First-principles data

formula & space group & method & result \\
\hline
Y7FeCl12 & R-3 & r2SCAN+rVV10 shifted to the HSE06 gap & calculated absorption onset energy minus bandgap 0.02 eV; lowest photon energy with direct absorption coefficient α_dir ≥ 10 μm⁻¹ 0.83 eV; optical absorption coefficient for vertical transitions at a wavelength of 589 nm 8.7 per μm; photovoltaic efficiency limit of a 0.5 μm film from direct optical transitions 15.9 % \\
Sr3TiGe2O9 & P-3m1 & r²SCAN & conduction-band density-of-states effective mass 0.78 m₀; effective density of states in the conduction band at room temperature 1.7e+19 per cm³; spacing of the two lowest CBs 0.14 eV; hole effective mass m_h* 1.8 m₀; hole DOS mass m_dh 4.7 m₀; N_V (300 K) 2.6e+20 per cm³ \\
orthorhombic Sc3Ag4Ge2Si2 & Immm & r²SCAN & Ag-site V_zz -2.85 ×10²¹ V/m²; quadrupole asymmetry parameter for silver 0.16; Ge-site V_zz 8.12 ×10²¹ V/m²; quadrupole asymmetry parameter for germanium 0.20; Ge quadrupolar coupling magnitude 38.5 MHz; highest pure quadrupole resonance frequency of germanium 6.39 MHz \\
CsBi2Br7 & P-1 & r2SCAN+rVV10 & linear pressure coefficient of E_g -68.2 meV/GPa; calculated band-gap deformation potential dE_g/d ln V 1.07 eV; calculated volume deformation potential of the minimum direct band gap 1.21 eV; incompressibility K 15.6 GPa \\
hexagonal YCd2 & P6/mmm & r²SCAN & CIELAB lightness L* 73; CIE 1976 a* coordinate 9; CIE 1976 b* coordinate 6; chroma (C*_ab) 11 \\
cubic TiZn2 & Fd-3m & r²SCAN & site-resolved magnetic moment (Ti) 1.05 μB \\
tetragonal Gd2ReO5 & P4/n & r²SCAN & magnitude of m_s(Gd) with SOC 6.83 μB \\
tetragonal Sc2PdAu & P4/mmm & r²SCAN & spectral width of the hyperbolic regime 0.00 eV; mean imaginary dielectric constant ε₂ due to interband transitions at wavelengths of 800 to 2500 nm 10 \\
tetragonal K3NiO2 & P42/mnm & r²SCAN & incompressibility 34 GPa \\
hexagonal Zr6IrIn2 & P-62m & r²SCAN & average Bader volume of Zr 18.6 Å³; average Bader volume of Ir 28.6 Å³; average Bader volume of In 29.6 Å³ \\
rhombohedral CsCeS2 & R-3m & r2SCAN+rVV10 shifted to the HSE06 gap & lowest photon energy with direct absorption coefficient α_dir ≥ 1 μm⁻¹ 2.88 eV; calculated absorption onset energy minus bandgap 0.05 eV; lowest photon energy with direct absorption coefficient α_dir ≥ 10 μm⁻¹ 5.25 eV; optical absorption coefficient for vertical transitions at a wavelength of 589 nm 0.00 per μm; photovoltaic efficiency limit of a 0.5 μm film from direct optical transitions 5.2 % \\
Mn2ZrF8 & C2/m & r2SCAN+U & effective mass of holes at an angle of 10° to [10−1] 22 m₀ \\